Calculated properties

crystal; space group; case; theory; remark; result
amorphous HfO2 with 6.7 OH per nm²; -; "surface Hf atom (bonded to 6 O, and to S of the adsorbate; 3.3 Å below the adsorbate-free surface's top heavy atom) beside intact adsorbed HexSH, coverage 0.84 per nm²"; r2SCAN on r2SCAN+rVV10 geometries; one small patch, and a learned potential made the glass; "ground-state q_Bader(Hf) 2.60 e; Bader charge on core-ionised Hf, counting the hole's positive charge 2.72 e"
HfZrO4; Pc; F on O's site next to a vacancy of Zr, polar orthorhombic phase, Hf and Zr in alternate (001) planes, charge -3, on the O site with 2 Zr at 2.04 to 2.16 Å and 1 Hf at 2.13 Å; r2SCAN; -; Bader effective charge of an individual Hf atom at a distance of 4.1 Å from the defect center 2.63 e
alpha-quartz silicon dioxide; P3221; (O_{i}–Hf_{Si}) defect complex, charge 0, atom: Hf with 5 O at 1.92 to 2.14 Å, part of the defect; r2SCAN; -; Hf Bader charge q (ground state) 2.59 e